[r2SCAN] monoclinic ZrO2 (P21/c), Ni on Zr's site, net spin 2 μB at charge +2 and 1 μB at charge +1, in a metastable form at charge +1 (remark: the same atoms are lower as another defect; one charge would lose its carrier to a band): mass-weighted displacement ΔQ between the charge states (+2/+1) = 1.96 amu^½ Å, largest displacement of an atom between the charge states (+2/+1) = 0.14 Å